{"compound": "In₂PS", "space_group": "No. 187", "method": "DFT (r2SCAN)", "bulk modulus B0 [GPa]": 74}
{"compound": "K2BiTi2NbO9", "space_group": "Pmm2", "method": "DFT (r2SCAN)", "bulk modulus B0 [GPa]": 92}
{"compound": "scandium zirconium nitride (Sc₂₁Zr₆N₂₆)", "space_group": "No. 166", "method": "DFT (r2SCAN)", "bulk modulus B0 [GPa]": 217}
{"compound": "Zn3WN4", "space_group": "Pmn21", "method": "DFT (r2SCAN)", "bulk modulus B0 [GPa]": 162}
{"compound": "K₇CN₂", "space_group": "No. 12", "method": "DFT (PBEsol)", "bulk modulus B0 [GPa]": 5}
{"compound": "Be₂ZnSe₂S", "space_group": "No. 44", "method": "DFT (r2SCAN)", "bulk modulus B0 [GPa]": 79}
{"compound": "strontium calcium tin silicide (SrCaSnSi₂)", "space_group": "No. 62", "method": "DFT (r2SCAN)", "bulk modulus B0 [GPa]": 48}
{"compound": "MgBe7Te8", "space_group": "P213", "method": "r²SCAN+rVV10", "bulk modulus B0 [GPa]": 57}
{"compound": "La-Ag-Sn compound La₂AgSn₃", "space_group": "No. 156", "method": "DFT (r2SCAN)", "bulk modulus B0 [GPa]": 59}
{"compound": "potassium zinc antimonide (KZn₂Sb₂)", "space_group": "No. 139", "method": "DFT (r2SCAN)", "bulk modulus B0 [GPa]": 28}
{"compound": "ZnGaO(BO3)", "space_group": "Pnma", "method": "DFT (r2SCAN)", "bulk modulus B0 [GPa]": 174}
{"compound": "GaGe₂As", "space_group": "No. 160", "method": "r²SCAN+rVV10", "bulk modulus B0 [GPa]": 73}
{"compound": "orthorhombic MoO₃", "method": "r²SCAN+U", "bulk modulus B0 [GPa]": 43}
{"compound": "zirconium tungsten oxide (ZrW₃O₈)", "space_group": "No. 156", "method": "r²SCAN+U", "bulk modulus B0 [GPa]": 207}
{"compound": "calcium manganese boride (CaMnB₄)", "space_group": "No. 123", "method": "DFT (r2SCAN)", "bulk modulus B0 [GPa]": 153}
{"compound": "Fe2TiO5", "space_group": "Cmcm", "method": "r²SCAN+U", "bulk modulus B0 [GPa]": 189}